First-principles data

Ni$_7$BeSi$_{16}$ in Fm-3m, cubic was studied in r²SCAN, where its ΔE$_f$ equals -0.26 eV atom⁻¹.

Within r²SCAN, Cs$_3$(O$_2$)$_2$ in Fdd2, orthorhombic is found to have a ΔE$_f$ of -1.07 eV atom⁻¹.

Within r2SCAN+rVV10, Hg$_5$In$_2$Se$_8$ in I-4m2, tetragonal is found to have a ΔE$_f$ of -0.39 eV atom⁻¹.

Within r2SCAN+U, ZnCo$_{15}$(CO$_3$)$_{16}$ in R-3, rhombohedral is found to have a ΔE$_f$ of -1.53 eV atom⁻¹.

Within r²SCAN, Ca$_3$Au$_3$In in Pnma, orthorhombic is found to have a ΔE$_f$ of -0.82 eV atom⁻¹.

Within r²SCAN, Zr$_6$As$_2$O in C2/m, monoclinic is found to have a ΔE$_f$ of -1.33 eV atom⁻¹.

Within r²SCAN, Hf$_6$Nb$_{30}$C$_{37}$ in P-31m, trigonal (no spin) is found to have a ΔE$_f$ of -0.63 eV atom⁻¹.

Within r2SCAN+rVV10, La$_7$Bi$_3$N$_2$ in I4/mmm, tetragonal is found to have a ΔE$_f$ of -1.21 eV atom⁻¹.